compound; symmetry; system; theory; remark; result
germanium telluride; No. 160; polar rhombohedral structure, in uniaxial strain normal to (10-10), lateral lattice held; r²SCAN; -; "elastic strain energy per atom under a tensile strain of 4.5% 10.6 meV atom⁻¹; elastic strain energy per atom under a tensile strain of 6% 14.0 meV atom⁻¹"
AlSb:S (F-43m, N_S = 2.7×10²⁰ cm⁻³, 1.56% of Sb sites); -; charge-neutral periodic doping, cell fixed to the undoped r2SCAN+rVV10 lattice, dopant site symmetry -43m; r²SCAN; not checked against measurements; "avg. NN bond length at the S atom 2.518 angstrom; displacement of the S atom from its ideal lattice site 0.00 angstrom; ⟨d_NN⟩ of the replaced atom in the pure host 2.667 angstrom"
4-atom Mg cluster on bare C54-TiSi₂(001); -; lowest total energy among the structures sampled, no cluster-surface reaction; r2SCAN+rVV10; "this method missed its lab check; rests on an intact structure that is metastable against reacting with the surface; the thin slab distorts; the surface is metastable, as it has a lower form"; "per-atom dissociation energy of the supported cluster into isolated adatoms 0.44 eV; E_(N−1) + E_1 − E_N (adsorbed clusters and isolated adatom) 0.58 eV; E_f/atom, referenced to the bulk metal 0.13 eV; binding energy per atom relative to free atoms (positive = bound) 1.68 eV; energy to split into supported clusters of 2 and 2 atoms 0.90 eV"
amorphous In-Ga oxide (In:Ga = 3:1); -; "O atom (bonded to 1 In and 2 Ga; 2.63 Å from the defect) at an O vacancy (charge +2; the missing O was bonded to 2 In and 1 Ga; nearest metals Ga at 2.3 Å, In at 2.5 Å, In at 2.5 Å, Ga at 2.6 Å and In at 2.9 Å)"; HSE06 on r2SCAN geometries; "such values missed their lab check; a learned potential made the glass"; C_Q (e²qQ/h) of ¹⁷O 4.52 MHz
beta-Ga2O3; C2/m; Al on Ga's site next to Ca on Ga's site, charge +1, spin 1, on the Ga site with 6 O at a mean 2.00 Å and the Ga site with 6 O at a mean 2.00 Å, about C1 symmetry, nucleus: Al with 6 O at 1.88 to 1.96 Å, part of the defect, 5.24 Å from the atom with the most spin; PBEsol on HSE06 geometries; -; "²⁷Al quadrupolar coupling constant 2.19 MHz; N↑ − N↓ in the atom's Voronoi cell -0.005 electrons"
vacuum-separated HfO₂ (100) slab containing 6 cation planes and constructed from the non-centrosymmetric orthorhombic structure (space group Pca2_1); -; polarization axis c, 1×2 in-plane supercell, no surface passivation, 2 Hf replaced by Nd plus 1 O vacancy per 51 Å², substitution in the cation layer nearest the surface; LDA on r2SCAN+rVV10 geometries; "the same calculation in r2SCAN+rVV10 missed its lab check; the doped film is only metastable; includes a lasting rearrangement of the host; the doped film is only metastable with the dopants in the middle; includes a rearrangement of a face with the dopants in the middle"; segregation energy relative to the film centre, negative if favourable -1.209 eV per Nd
a-InGaZnO₄ dosed with 1.7 HCl per nm², starting from the bare surface; -; recoil ejection of Cl from the surface, chlorine at a depth of 0.61 Å from the slab's highest atom, attached through 1 Cl–Ga bond, recoiling perpendicularly outward, 0 K, 1.16 nm² cell; RPBE on r2SCAN geometries; "not checked against measurements; a learned potential made the glass"; energy required to fully detach neutral Cl without re-optimisation of any atomic positions 3.95 eV
Si at the C site near the SiO₂/polar 4H-SiC interfaces, model no. 3; -; Si-coordinated site (CN = 4) in 4H-SiC, d = 3.8 Å from interface 1, (0001) Si face in contact with SiO₂; HSE; one site in one model; "net spin moment of the cell at charge +1 1 μB; shortest bond distance from the Si atom, to a neighboring Si, charge state +1 2.170 angstrom; IAO charge of the Si atom, charge state +1 -0.09 e; largest local magnetic moment by Hirshfeld analysis, on Si, charge state +1 0.24 μB"
the reaction Si2H6* → 2 SiH3* on Si-terminated tetragonal MoSi2(112) precovered with 16.9 F per nm²; -; 1.24 nm² cell; harmonic transition-state theory on r2SCAN+rVV10//rev-vdW-DF2; "the same calculation in rev-vdW-DF2 missed its lab check on clean surfaces' barriers; the surface itself rearranges; the layer rearranges into a higher form than its reference, and a lower one may exist; the layer has a lower arrangement that the search missed; may include a further rebuilding of the surface; only an estimate, as no saddle converged"; log10 of the reverse rate constant in s⁻¹ at 300 °C, per site at unit coverages -15.6
short-circuited TiN(111)/HfO₂(001)/TiN(111) capacitor with a polar Pca2_1 film and Ti-terminated electrodes; -; 8 cation planes thick, rock-salt TiN strained to fit the film, abrupt single-domain model, polarization counted from cubic fluorite, with 1/2 O added and 1/2 H added for each outermost cation at its top interface, at the bottom electrode; TASK on r2SCAN+rVV10 geometries; "the same calculation in r2SCAN+rVV10 missed its lab check; includes any change in the interface's bonding"; Δφ_Bn on switching P from pointing toward the electrode to pointing away from it -0.14 eV
gas-phase protonolysis VOCl₃ + HN(CH₃)₂ → VO(N(CH₃)₂)Cl₂ + HCl; -; -; transition-state theory with Eckart tunneling on CCSD(T)//ωB97X-D3(BJ); "the same calculation in ωB97M-V missed its lab check on rates; its basis overbinds saddles with such heavy atoms, so the barrier is probably too low"; "log10 of the high-pressure-limit rate constant (cm³ molecule⁻¹ s⁻¹) at 100 °C -19.1; log10 of the high-pressure-limit rate constant (cm³ molecule⁻¹ s⁻¹) at 200 °C -18.1; log10 of the high-pressure-limit rate constant (cm³ molecule⁻¹ s⁻¹) at 300 °C -17.4; log10 of the high-pressure-limit rate constant (cm³ molecule⁻¹ s⁻¹) at 400 °C -16.9"
wurtzite ZnO (0001) slab model (space group P63mc, 7 cation layers, no substrate); -; 2×2 surface cell, positive face with 2 OH⁻ added, negative face with 2 H⁺ added, 1 Ca replacing Zn per 36 Å² cell, located in the negative face's outermost cation layer; r2SCAN+rVV10; "not checked against measurements; sensitive to the arrangement of H"; vacuum-level step change ΔΔE_vac (doped minus undoped, positive minus negative side of the polarisation) 0.04 eV
one O₂ molecule on free-standing graphene with a hexavacancy formed by removing one six-membered ring; -; -; HSE06-D3(BJ) on r2SCAN+rVV10 geometries; "r2SCAN+rVV10 missed its lab check on the few such cases measured; one such state, which may not be the lowest"; dissociative adsorption energy E_ads,diss, referenced to the gas-phase molecule -9.30 eV
zinc-blende GaAs; F-43m; As on Ga's site next to Te on As's site, charge +1; r²SCAN; "such values missed their lab check, which had only other elements; one k-point can split like atoms by about 0.3 eV"; "ΔE_B(Ga 2p) relative to the perfect crystal (initial state, mean of 3 atoms 3.9 Å from the defect centre) 0.29 eV; ΔE_B(Ga 2p) relative to the perfect crystal (initial state, mean of 4 atoms 4.0 Å from the defect centre) 0.30 eV; ΔE_B(Ga 2p) relative to the perfect crystal (initial state, mean of 3 atoms 4.3 Å from the defect centre) 0.18 eV"
coherently strained Al₀.₂₅Ga₀.₇₅N on GaN(0001); -; "Ga atom (bonded to 3 N at 1.86 to 1.87 Å; 2.4 Å from the defect's centre; 0.8 Å into the Al0.25Ga0.75N from the interface at the N face (000-1) of GaN) at an N vacancy (charge +3; 1.6 Å into the Al0.25Ga0.75N from the interface at the N face (000-1) of GaN) in a stack"; HSE06 ΔSCF; "atoms' shifts narrowly missed their lab check; one small model of the interface; the alloy is an ordered stand-in"; defect-induced shift in the Ga 2p binding energy of the same atom 1.93 eV
decomposition of adsorbed HCOOH to adsorbed HCO and adsorbed OH on Ru(0001) with 5.9 preadsorbed Cl atoms per nm²; -; in-plane cell area 1.02 nm²; harmonic transition-state theory on r2SCAN+rVV10//rev-vdW-DF2; "the same calculation in rev-vdW-DF2 missed its lab check on clean surfaces' barriers; the barrier may be too high, as the path starts above the reactants' lowest state; any barrier to entering the layer is left out"; log10 of the reactive uptake coefficient at 300 °C, excluding site blocking by the layer -4.1
amorphous SiO₂ with 4.1 OH/nm²; -; "band of the N-C stretch of CH2 bonded to C and N (mixed with the N-C stretch of CH3 bonded to N; 2 modes per cell) at the reacting site after the step O-H* + O-Hf(NEtMe)3* → (O)2Hf(NEtMe)2* + HNEtMe (earlier: Hf(NEtMe)4 binds at O-H and loses NEtMe as HNEtMe), in-plane cell area of 1.5 nm²"; rev-vdW-DF2; "not checked against measurements; one small patch, and a learned potential made the glass; the product may have lower forms"; IR band intensity per simulation cell (electric field along the surface normal) 6.2 km/mol
boron nitride; -; B primary knock-on atom (PKA), h-BN structure, bonded to 3 N, 192-atom cell, 0 K, r2SCAN+rVV10 lattice parameters, PKA direction [-0.54 -0.46 1 0.4] in four-index notation, 43° off-bond, 0.8 Å impact parameter on the B atom 5.0 Å ahead, individual trajectory, recoil energy 32.6 eV; r2SCAN molecular dynamics; -; "primary knock-on atom (PKA) kinetic energy E_k at a simulation time of 23.41 fs 2.11 eV; primary knock-on atom (PKA) kinetic energy E_k at a simulation time of 34.01 fs 1.65 eV; primary knock-on atom (PKA) kinetic energy E_k at a simulation time of 50.78 fs 0.70 eV; primary knock-on atom (PKA) kinetic energy E_k at a simulation time of 75.96 fs 0.14 eV; primary knock-on atom (PKA) kinetic energy E_k at a simulation time of 113.91 fs 0.10 eV; primary knock-on atom (PKA) kinetic energy E_k at a simulation time of 172 fs 0.31 eV"
clean In₀.₅Ga₀.₅As(110); -; "surface In atom (bonded to 3 As, and to O of the adsorbate; 0.5 Å below the adsorbate-free surface's top heavy atom) beside intact adsorbed O2, coverage = 0.69/nm2"; r2SCAN ΔSCF on r2SCAN+rVV10 geometries; "its lab check passed, but had no case like this; the alloy is an ordered stand-in; its calibration, in a metal, may not carry over; a bond of the surface opens"; E_B(In 3d5/2) (adsorbate-free surface E_vac = 0, calibrated to one experimental line) 449.26 eV
reaction intermediate for cleavage of the Mo–O bond in MoO₂(OH)-OMoO₂OH (MoO₃ cluster model) by HF in aqueous solution; -; "no further explicit waters, etchant at 1 mol/L, a path on which the metal first binds the new group; at this point: with the bond whole and a new group other than water on the metal"; B3LYP-D4/C-PCM; -; "length of the Mo–O bond to the leaving group 1.908 angstrom; molybdenum–fluorine distance in the new bond 1.903 angstrom; angle between the newly formed bond and the leaving-group bond 138 degrees"
the reaction Si3H8* → SiH3SiHSiH3* + H* on Co/Si-terminated CoSi(100) precovered with 3.4 CH2CHCH2 per nm²; -; 1.17 nm² cell; r2SCAN+rVV10//rev-vdW-DF2; "the same calculation in rev-vdW-DF2 missed its lab check on clean surfaces' barriers; the layer rearranges into a higher form than its reference, and a lower one may exist; it may split as it lands; the slab's lower magnetic state isn't used"; activation barrier relative to the adsorbed reactant 0.42 eV
LiF(100); -; ligand transfer F* + SiBr4 → Br* + SiFBr3, which hands Br to a top Li atom (originally bonded to 5 F), 1.18 nm² cell; r2SCAN+rVV10; not checked against measurements; "ΔE_ads before reaction (negative if bound) -0.45 eV; ΔE (separated reactants → separated products) -0.22 eV; energy change from the separated reactants to the products as adsorbed, desorption not included -0.73 eV; desorption energy of the gaseous reaction product 0.51 eV"
β-Si3N4(10-10) with 4.5 NH2 and 4.5 NH per nm²; -; "band of the antisymmetric Hf-N stretch of N bonded to two C and Hf (mixed with the rock of CH3 bonded to N; one mode per cell) at the reacting site after the step N-H* + Hf(NMe2)4 → N-Hf(NMe2)3* + HNMe2, 1.3 nm² cell"; GGA-PBEsol; "such values missed their lab check in r2SCAN+rVV10; the product may have lower forms; less sure, as it couples to atoms that were held"; harmonic wavenumber 495 cm⁻¹
bare monoclinic ZrO2(-111); -; ordered monolayer of the thiol C7H8S (R-SH → RS* + H*, R = benzyl, H* on a surface anion), 4.51 molecules per nm², 2 per cell; optB88-vdW on rev-vdW-DF2 geometries; "this kind of calculation missed its lab check; such changes were mostly too negative; protons moved, so the layer isn't quite the equation's product"; coating-induced vacuum level shift without band bending -1.26 eV
clean AlN(0001) slab with Al adatoms in 2×2 periodicity; -; "reaction AsH3(g) → AsH2* + H* (dissociative adsorption; AsH2 goes to the Al rest atom and H to the Al adatom) at an adatom and the nearest rest atom (bare Al and bare Al), in-plane supercell area of 1.00 nm²"; transition-state theory on HSE06-D3(BJ)//r2SCAN+rVV10; "r2SCAN+rVV10 missed its lab check on barriers; one fragment hasn't reached its own site"; "lg(k/s⁻¹) for passage over the barrier from the adsorbed state at 1100 °C 11.3; lg(k/s⁻¹) for passage over the barrier from the adsorbed state at 1350 °C 11.6; lg(k/s⁻¹) for passage over the barrier from the adsorbed state at 1600 °C 11.8"
isolated Cr atom on suspended defect-free single-layer 2H-WSe₂, strained 6% biaxially in tension; -; at its final position after adsorption; r2SCAN+rVV10; the spin state depends on the k-mesh; "Hirshfeld magnetic moment of Cr 4.36 μB; net spin magnetization 4 μB"
F/Mo(100) at a coverage of 2.5 atoms/nm²; -; recoil ejection of F from the surface, 5.9 eV F recoil perpendicular to and away from the surface, outermost site, 2 F–Mo surface bonds, cell area 0.79 nm², 0 K, one run; r2SCAN molecular dynamics; the fragment may still share charge with the slab where its flight was stopped; "potential energy change at 7.17 fs 1.01 eV; potential energy change at 15.37 fs 2.37 eV; potential energy change at 23.37 fs 3.26 eV; potential energy change at 34.65 fs 3.99 eV; potential energy change at 47.72 fs 4.36 eV"
pristine amorphous Al₂O₃ surface; -; ligand transfer O* + NbCl5 → O-NbCl4* + Cl*, which hands Cl to a top Al atom (originally bonded to 3 O), surface area of 1.11 nm² per cell; r2SCAN+rVV10; "a ligand has nearly transferred in the adsorbed state; one patch of a glass that a learned potential made"; "zero-point correction to the activation barrier from the adsorbed state -0.01 eV; zero-point energy correction to the pre-reaction adsorption energy 0.03 eV"
clean GaN(101̄0) surface; -; ordered monolayer of the phosphonic acid C10H6F17O3P (R-PO(OH)2 → RPO3H* + H*, R = 1H,1H,2H,2H-perfluorodecyl, H* on a surface anion); rev-vdW-DF2; "not checked against measurements; a small difference, which magnifies errors; at one density or more, protons moved, so the layer isn't quite the equation's product"; "ΔE per added molecule (2.03 → 2.43 molecules/nm², ΔE < 0 favorable) -5.1 eV; ΔE per added molecule (2.43 → 3.04 molecules/nm², ΔE < 0 favorable) -6.4 eV"
diniobium nitride; No. 162; vacancy-assisted Ir migration, substituting for Nb, as a complex with a vacant Nb site; optB86b-vdW on r2SCAN geometries; the same calculation in r2SCAN missed its lab check; activation energy of diffusion at a fixed vacancy concentration 2.36 eV
gaseous SnMe2(NH2)2; -; name: diamidodimethyltin; G0W0@ωB97X-D3(BJ)//ωB97X-D3(BJ); not checked against measurements; "E_B of occupied level 8 (numbered from the HOMO, degenerate levels grouped) 15.8 eV; E_B of occupied level 9 (numbered from the HOMO, degenerate levels grouped) 15.9 eV; E_B of occupied level 10 (numbered from the HOMO, degenerate levels grouped) 22.3 eV; E_B of occupied level 11 (numbered from the HOMO, degenerate levels grouped) 25.7 eV"
Ge(100)-(2×1), with one OH and one H on each dimer, and every OH on the same side of the row; -; Hf atom (bonded to 4 Cl, and to 2 O of the surface) of intact adsorbed HfCl4, coverage 0.78 per nm²; r2SCAN ΔSCF on r2SCAN+rVV10 geometries; "not checked against measurements; at best metastable, as a reacted form is lower; less sure, as electrons probably drifted into a level that the hole pulls down; less sure for a transition metal in a compound"; "Hf 4f7/2 BE shift from Hf with 4 bonded Cl neighbors in HfCl₄ vapor -2.68 eV; Hf 4f7/2 final-state shift (screening part only) vs. Hf bonded to 4 Cl in HfCl₄(g) -1.51 eV"